Computed values

According to r2SCAN ΔSCF, an O atom (neighbours Ga at 1.83 Å (which has 4 O), Zn at 2.02 Å (4 O), In at 2.11 Å (5 O); 2.98 Å from the defect) at interstitial H (charge -1; as H on metal; nearest metals Ga at 1.5 Å, Ga at 2.5 Å, Zn at 2.8 Å, Ga at 3.3 Å and Ga at 3.4 Å) in underdense amorphous InGaZnO4 of density 5.53 g/cm³ (remark: not checked against measurements; a learned potential made the glass; usually not the lowest form at this charge; includes a lasting rearrangement of the glass; without the cell's charged background, about 0.2 eV higher per unit of positive charge) has an O 1s core-level shift (CLS) from the mean O binding energy in the pristine film of -0.04 eV.